Q: What does SevenNet-l3i5 (machine-learned potential) give for WMo3Si8 (tungsten molybdenum silicide) [C2/m] (-1.6% biaxial strain in the (001) plane)?
A: The energy relative to the unstrained cell is 7.034 meV/atom and the mean in-plane stress, positive in tension is -5.303 GPa.

Task: estimate the rigid-ion Morse (force field) result for CrFeO3 (chromium iron oxide) [R-3] (+1.2% uniaxial strain along [0001]).
Answer: energy relative to the unstrained cell 1.108 meV/atom and uniaxial stress, positive in tension 3.094 GPa

Task: estimate the rev-vdW-DF2 result for Sn3PtSe8 [P-3m1] (+0.8% biaxial strain in the (0001) plane).
Answer: energy relative to the unstrained cell 1.102 meV/atom and mean in-plane stress, positive in tension 0.896 GPa

Q: What does GGA-PBEsol give for In3Ga4P7 (indium gallium phosphide) [R3m] (-3% biaxial strain in the (0001) plane)?
A: The energy relative to the unstrained cell is 21.57 meV/atom and the mean in-plane stress, positive in tension is -5.300 GPa.

Q: What does MACE-MPA-0 (machine-learned potential) give for InAl3P2As2 [Pmm2] (+3% biaxial strain in the (010) plane)?
A: The energy relative to the unstrained cell is 19.23 meV/atom and the mean in-plane stress, positive in tension is 4.276 GPa.

Q: What does Stillinger-Weber (force field) give for Cd2 S3 Se1 Zn2 [P3m1] (+3% biaxial strain in the (0001) plane, other dimensions held)?
A: The energy relative to the unstrained cell is 21.45 meV/atom and the mean in-plane stress, positive in tension is 4.741 GPa.

Q: What does GGA-PBEsol give for NaBiS2 (sodium bismuth sulfide) [R-3m] (-1.6% biaxial strain in the (0001) plane)?
A: The energy relative to the unstrained cell is 3.913 meV/atom and the mean in-plane stress, positive in tension is -1.615 GPa.

Task: estimate the PET-OMAD-S (machine-learned potential) result for γ-TaNO (+2% biaxial strain in the (001) plane).
Answer: energy relative to the unstrained cell 15.70 meV/atom and mean in-plane stress, positive in tension 9.157 GPa